Calculated properties

tetragonal CuGaSnTe₄ (space group #82) by LDA => heat of formation -0.18 eV per atom
orthorhombic CuSiSr₂ (space group #38) by vdW-DF3-opt1 (remark: doubtful: it includes the strain energy of another functional's geometry) => heat of formation -0.30 eV per atom